With MACE-MPA-0 (machine-learned potential), we obtain for polar orthorhombic ZrO2 (ε_[001] = +1.5%, uniaxial) an E_strained − E_unstrained of 2.623 meV per atom and a uniaxial stress (tension positive) of 4.741 GPa.